Simulation summary

Crystal	Space group	Theory	Result
rhombohedral NiGaF6	R-3	PET-OMat-S (machine-learned potential)	Voigt–Reuss–Hill shear modulus 42.55 GPa; VRH-averaged elastic modulus E 96.70 GPa; elastic stiffness constant C11 88.29 GPa; elastic stiffness constant C12 -9.95 GPa; elastic stiffness constant C13 40.04 GPa; elastic stiffness constant C33 128.2 GPa
orthorhombic SrPtTe	Cmcm	PET-MAD-S 1.6+D3(BJ) (machine-learned potential)	Voigt–Reuss–Hill shear modulus 29.90 GPa; VRH-averaged elastic modulus E 78.24 GPa; isotropic Poisson ratio (VRH) 0.308; polycrystalline longitudinal sound velocity 3.522 km s⁻¹; polycrystalline transverse sound velocity 1.854 km s⁻¹; Debye temperature from elastic wave velocities 208.0 K
tetragonal Cu5Al4	I4/mmm	EAM (force field)	Voigt–Reuss–Hill shear modulus 64.94 GPa; VRH-averaged elastic modulus E 172.6 GPa; elastic stiffness constant C11 300.4 GPa; elastic stiffness constant C12 71.87 GPa; elastic stiffness constant C13 145.1 GPa; elastic stiffness constant C33 196.2 GPa
Gd2ZrO5	Cmcm	rigid-ion Morse (force field)	Voigt–Reuss–Hill shear modulus 44.84 GPa; VRH-averaged elastic modulus E 119.3 GPa; isotropic Poisson ratio (VRH) 0.331; polycrystalline longitudinal sound velocity 5.355 km s⁻¹; polycrystalline transverse sound velocity 2.693 km s⁻¹; Debye temperature from elastic wave velocities 354.6 K
monoclinic Sc3CoRh2Pt6	C2/m	MACE-MPA-0 (machine-learned potential)	Voigt–Reuss–Hill shear modulus 85.78 GPa; VRH-averaged elastic modulus E 223.1 GPa; highest Γ-point phonon frequency of the simulation cell 240.8 cm⁻¹; mixing energy relative to ScRhPt2 and ScCoPt2 in the P4/mmm structure 0.507 meV/atom; isotropic Poisson ratio (VRH) 0.300; polycrystalline longitudinal sound velocity 4.658 km s⁻¹
Pd5PtSn8	P2/m	MACE-MPA-0 (machine-learned potential)	Voigt–Reuss–Hill shear modulus 23.02 GPa; VRH-averaged elastic modulus E 63.30 GPa; highest Γ-point phonon frequency of the simulation cell 180.9 cm⁻¹; mixing energy relative to Pt3Sn4 and Pd3Sn4 in the R-3m structure 1.107 meV/atom; isotropic Poisson ratio (VRH) 0.375; polycrystalline longitudinal sound velocity 3.573 km s⁻¹
orthorhombic Ca2NbN3	Cmc21	MACE-MPA-0 (machine-learned potential)	Voigt–Reuss–Hill shear modulus 41.24 GPa; VRH-averaged elastic modulus E 107.0 GPa; isotropic Poisson ratio (VRH) 0.296
monoclinic NaLa2TlSe3S	Pm	PET-OMat-S (machine-learned potential)	Voigt–Reuss–Hill shear modulus 18.21 GPa; VRH-averaged elastic modulus E 46.24 GPa; highest Γ-point phonon frequency of the simulation cell 205.4 cm⁻¹; mixing energy relative to NaLa2TlSe4 and NaLa2TlS4 in the P2/m structure -1.547 meV/atom; isotropic Poisson ratio (VRH) 0.269; polycrystalline longitudinal sound velocity 3.308 km s⁻¹
rhombohedral SrBiO3	R-3	PBEsol+D3	Voigt–Reuss–Hill shear modulus 39.10 GPa; VRH-averaged elastic modulus E 103.8 GPa; elastic stiffness constant C11 198.5 GPa; elastic stiffness constant C12 99.08 GPa; elastic stiffness constant C13 62.62 GPa; elastic stiffness constant C33 110.7 GPa
CsGaBiH	P3m1	DFT (LDA)	Voigt–Reuss–Hill shear modulus 15.82 GPa; VRH-averaged elastic modulus E 39.95 GPa; elastic stiffness constant C11 64.03 GPa; elastic stiffness constant C12 20.56 GPa; elastic stiffness constant C13 15.87 GPa; elastic stiffness constant C33 33.56 GPa
monoclinic LiSbS	P21/m	PET-OMAD-S (machine-learned potential)	Voigt–Reuss–Hill shear modulus 15.56 GPa; VRH-averaged elastic modulus E 39.20 GPa; isotropic Poisson ratio (VRH) 0.260; polycrystalline longitudinal sound velocity 3.501 km s⁻¹; polycrystalline transverse sound velocity 1.994 km s⁻¹; Debye temperature from elastic wave velocities 232.9 K
tetragonal FeRh2Co	I-4m2	MACE-MPA-0 (machine-learned potential)	Voigt–Reuss–Hill shear modulus 99.74 GPa; VRH-averaged elastic modulus E 258.2 GPa; elastic stiffness constant C11 293.4 GPa; elastic stiffness constant C12 188.5 GPa; elastic stiffness constant C13 154.2 GPa; elastic stiffness constant C33 306.6 GPa
monoclinic FrAgSnCl2F4	C2	DFT-r2SCAN	Voigt–Reuss–Hill shear modulus 5.65 GPa; VRH-averaged elastic modulus E 15.26 GPa; mixing energy relative to FrAgSnF6 and FrAgSnCl6 in the P312 structure -17.58 meV/atom; isotropic Poisson ratio (VRH) 0.350; polycrystalline longitudinal sound velocity 2.393 km s⁻¹; polycrystalline transverse sound velocity 1.149 km s⁻¹
In2Ga2AlN5	Cm	DFT-PBEsol	Voigt–Reuss–Hill shear modulus 80.75 GPa; VRH-averaged elastic modulus E 208.5 GPa; isotropic Poisson ratio (VRH) 0.291; Vickers hardness (empirical model) 12.19 GPa
triclinic Ca3Bi3As2PSe2S	P1	DFT-HSE06	Voigt–Reuss–Hill shear modulus 33.70 GPa; VRH-averaged elastic modulus E 83.38 GPa; mixing energy relative to Ca3Bi3As2PS3 and Ca3Bi3As2PSe3 in the Cm structure 2.240 meV/atom; isotropic Poisson ratio (VRH) 0.237; polycrystalline longitudinal sound velocity 4.079 km s⁻¹; polycrystalline transverse sound velocity 2.394 km s⁻¹
TaW3Mo4	Immm	EAM (force field)	Voigt–Reuss–Hill shear modulus 126.9 GPa; VRH-averaged elastic modulus E 330.1 GPa; isotropic Poisson ratio (VRH) 0.300; polycrystalline longitudinal sound velocity 5.548 km s⁻¹; polycrystalline transverse sound velocity 2.963 km s⁻¹; Debye temperature from elastic wave velocities 390.8 K